Crystal, Symmetry, Case, Functional, Remark, Trap level E_t − E_v (2-/3-) [eV], "Pressure dependence of the (-2/-3) level above E_V, d(E_T − E_V)/dP [meV/GPa]", "Shift per unit pressure of the (-2/-3) trap depth measured from the conduction band edge, E_C − E_T [meV/GPa]"
monoclinic HfO2, P21/c, "W on Hf's site next to a vacancy of Hf, in its lowest form at each charge", r2SCAN, not checked against measurements, 3.29, 15, -10